{"compound": "Mg2Au9Zn", "space_group": "P4/mmm", "system": "neutral Au vacancy (site 1 of 4), 24-atom cell, from the pure elements", "method": "r²SCAN", "E_f [eV]": 0.32}
{"compound": "Al3BP2As2", "space_group": "R3m, rhombohedral", "system": "neutral As-on-P antisite (site 1 of 2), periodic cell with 32 atoms", "method": "TPSS", "computed maximum bandgap in the neighbourhood of the Fermi energy [eV]": 0.771, "computed HOMO-LUMO energy gap ΔE_HL [eV]": 0.771}
{"compound": "InSiTe3", "space_group": "P-31m, trigonal", "method": "r²SCAN+D3(BJ)", "unit cell dimension a [Å]": 7.074, "lattice parameter c [Å]": 7.219}
{"compound": "Nb5B2As", "space_group": "Fmmm, orthorhombic", "system": "neutral B interstitial, periodic cell with 32 atoms", "method": "rev-vdW-DF2", "density of states within about 0.4 eV of the Fermi energy [states/eV per atom]": 0.367}
{"compound": "BaFeRhAs2", "space_group": "I-4m2, tetragonal", "method": "PBEsol+DMFT", "largest paramagnetic-state d-shell local moment at long times [Bohr magnetons]": 0.461, "largest unscreened (instantaneous) d-shell local moment [Bohr magnetons]": 1.886}
{"compound": "Ta2AlC MAX phase", "space_group": "P63/mmc", "system": "Hg substituting for Al, 1 in 8", "method": "HSE12", "density of states within about 0.4 eV of the Fermi energy [states/eV per atom]": 0.249}
{"compound": "beta-RbSiH3", "method": "PET-OMAD-S (machine-learned potential)", "softest optical mode frequency at q = 0 (negative if unstable) [cm-1]": 46.78}
{"compound": "MoRuIrO6", "space_group": "P3m1", "system": "(11-20) surface, 6.9 Å film", "method": "r²SCAN", "remark": "doubtful", "⟨d_NN⟩ [Å]": 2.024, "film thickness (nucleus to nucleus) [Å]": 5.273, "closest atom–atom distance [Å]": 1.979}
{"compound": "BaAg", "system": "(010) film, about 10 Å thick, with Au for the outermost Ag", "method": "r²SCAN", "density of states within about 0.2 eV of the Fermi energy [states/eV per atom]": 0.664}
{"compound": "Rh3Zn", "space_group": "P63/mmc", "system": "neutral Zn vacancy, 24-atom cell, Rh-rich", "method": "GGA-PBEsol", "E_f [eV]": 2.28}
{"compound": "Zr2NbTi3Ge2Si", "space_group": "Amm2, orthorhombic", "method": "LDA", "remark": "doubtful: it includes the strain energy of another functional's geometry", "formation energy [eV per atom]": -0.78}
{"compound": "Ga2Al4P3As3", "space_group": "Pm, monoclinic", "system": "Sn incorporated on the As sublattice (site 3 of 3), sublattice concentration 1/6", "method": "LDA", "remark": "doubtful", "net spin magnetization integrated over the cell [Bohr magnetons]": 0.373, "maximum site-projected spin moment [Bohr magnetons]": 0.059}